First-principles data

Task: estimate the GGA-PBEsol result for a (100) slab of ScHf2Si2 (P4/mbm, #127) (film 14.0 angstroms in thickness).
Answer: vacuum work function 3.77 eV

Task: estimate the r²SCAN result for a (110) slab of Zr3Ag5 (P4/mmm, #123) (film 9.4 angstroms in thickness).
Answer: vacuum work function 4.15 eV

Task: estimate the r2SCAN+SOC result for a (11-20) slab of BaPdZn2 (R3m, #160) (film 6.6 angstroms in thickness).
Answer: vacuum work function 2.86 eV

Q: What does AM05 give for a (11-20) slab of La2RhSe (R-3m, #166) (film 4.1 angstroms in thickness)?
A: The vacuum work function is 2.48 eV.

Task: estimate the HSE06 result for a film with its surfaces parallel to the (001) planes of Au5Ag6Ga (t_film ≈ 12 Å, surface ∥ parent {110}_tet).
Answer: vacuum work function 4.52 eV

Q: What does GGA-PBEsol give for a (010) slab of TiTaMo4 (Cmmm, #65) (film 4.8 angstroms in thickness)?
A: The vacuum work function is 3.88 eV.

Q: What does HSE06 give for a (11-20) slab of MgCu2In (P63/mmc, #194) (film 10.9 angstroms in thickness) (remark: doubtful)?
A: The vacuum work function is 4.48 eV.

Task: estimate the GGA-PBEsol result for a Cd_In center in a sheet of InGaSeTe (1 of 9 replaced) (remark: doubtful).
Answer: vacuum work function 4.94 eV

Task: estimate the AM05 result for a film with its surfaces parallel to the (010) planes of InSn5 (t_film ≈ 14 Å, surface ∥ parent {110}_tet).
Answer: vacuum work function 3.77 eV

Q: What does optB86b-vdW give for a (110) slab of Sr2AgBi (Fm-3m, #225) (film 5.6 angstroms in thickness)?
A: The vacuum work function is 3.14 eV.

Q: What does GGA-PBEsol give for a (001) slab of MgZr2N3 (Pnma, #62) (film 9.5 angstroms in thickness)?
A: The vacuum work function is 2.79 eV.

Task: estimate the HSE12s result for a (100) slab of RhPt8Pd2 (C2/m, #12) (film 6.8 angstroms in thickness).
Answer: vacuum work function 5.07 eV

Q: What does LDA give for the (100) surface of AlAsO4 (Cmmm) (15.0 Å film)?
A: The vacuum work function is 7.98 eV.

Q: What does HSE06 give for a film with its surfaces parallel to the (100) planes of La2SnSe5 (~12 Å thick, indexed on the ordered crystal's axes, outermost Se replaced by S)?
A: The vacuum work function is 5.41 eV.

Task: estimate the vdW-DF3-opt1 result for a (110) slab of Ru2PtNiAl4 (P4/mmm, #123) (film 8.5 angstroms in thickness).
Answer: vacuum work function 5.04 eV

Q: What does r²SCAN give for a (010) slab of MgNi2As (Cmcm, #63) (film 4.8 angstroms in thickness)?
A: The vacuum work function is 3.98 eV.

Task: estimate the HSE06 result for a film with its surfaces parallel to the (100) planes of HfCuSi2 (roughly 7 Å in thickness, outermost Cu sites occupied by Au).
Answer: vacuum work function 4.72 eV

Q: What does r²SCAN give for a (010) slab of MgHf5N6 (C2/m, #12) (film 14.2 angstroms in thickness)?
A: The vacuum work function is 3.40 eV.

Task: estimate the r²SCAN result for a (10-11) slab of Nb6Cu7 (R-3m, #166) (film 4.2 angstroms in thickness).
Answer: vacuum work function 4.09 eV

Task: estimate the r²SCAN result for a (010) slab of Y2PdGa2 (C2/m, #12) (film 6.4 angstroms in thickness).
Answer: vacuum work function 3.78 eV

Q: What does HSE06 give for a (110) slab of HfPd2In (P4/mmm, #123) (film 9.5 angstroms in thickness)?
A: The vacuum work function is 4.24 eV.

Task: estimate the HSE06 result for Bi substituting for S (site 3 of 9) in a sheet of Hf3Zr2S9Te (1 in 18) (remark: doubtful).
Answer: vacuum work function 5.47 eV

Task: estimate the HSE06 result for the (0001) surface of IrRh3Cu3 (P63/m) (10.8 Å film).
Answer: vacuum work function 5.01 eV

Q: What does GGA-PBEsol give for a (0001) slab of Pd3AuBi6Sb2 (R-3, #148) (film 11.9 angstroms in thickness)?
A: The vacuum work function is 4.21 eV.

Task: estimate the HSE06 result for a (001) slab of NbAu2 (Cmcm, #63) (film 9.6 angstroms in thickness) (remark: doubtful: the cells may differ in a second way, such as a distortion that only some of them made, so their differences needn't come from the stated change).
Answer: vacuum work function 4.90 eV

Q: What does r²SCAN give for a film with its surfaces parallel to the (10-10) planes of Sr2Pt3Zn6 (~13 Å thick, indexed on the ordered crystal's axes, outermost Pt replaced by Ag)?
A: The vacuum work function is 3.37 eV.

Q: What does LDA give for a (001) slab of trinickel phosphide (Cmcm, #63) (film 16.4 angstroms in thickness)?
A: The vacuum work function is 4.47 eV.

Task: estimate the LDA result for a (110) slab of NiSnSb (Pmn21, #31) (film 8.7 angstroms in thickness).
Answer: vacuum work function 4.65 eV

Task: estimate the HSE06 result for a film with its surfaces parallel to the (001) planes of CoNi2 (roughly 10 Å in thickness, outermost Ni sites occupied by Pt).
Answer: vacuum work function 4.92 eV

Q: What does HSE06 give for the (11-20) surface of In3Te (R-3m) (6.2 Å film)?
A: The vacuum work function is 3.91 eV.

Task: estimate the r²SCAN result for a (100) slab of Rb2NiAs2 (Cmcm, #63) (film 13.5 angstroms in thickness).
Answer: vacuum work function 2.22 eV

Q: What does GGA-PBEsol give for a (110) slab of MnFe4PtNi4 (P4mm, #99) (film 5.4 angstroms in thickness)?
A: The vacuum work function is 4.83 eV.